With r2SCAN meta-GGA, we obtain for ScHf5 (P-62m) a modulus of rigidity (G) of 61 GPa and a Young's modulus of 153 GPa.